Simulation summary

1. InGaZnO₄ (amorphous), Ga atom (bonded to 4 O; 3.61 Å from the defect) at an O vacancy holding one H (charge -1; as H on metal; the missing O was bonded to 3 In and 1 Ga; nearest metals In at 1.6 Å, In at 1.8 Å, In at 2.2 Å, Zn at 3.5 Å and Ga at 3.6 Å): HSE06 on r2SCAN geometries (remark: such values missed their lab check; a learned potential made the glass; metals trap two of the electrons, and in HSE06 such forms are almost never as stable as charge +1) ⁷¹Ga C_Q -12.7 MHz
2. acetone adsorbed on amorphous SiO2 with 2.1 OSiMe3 and 2.1 OH per nm², coverage 0.69 × 10¹⁴ cm⁻², molecular state: rev-vdW-DF2//r2SCAN+rVV10 (remark: not checked against measurements; distant slab atoms move, so it may depend on the cell's size; one small patch, and a learned potential made the glass; the surface is metastable, as it has a lower form; at best metastable, as a reacted form is lower in r2SCAN+rVV10) E_slab+ads − E_slab − E_ads,free -0.61 eV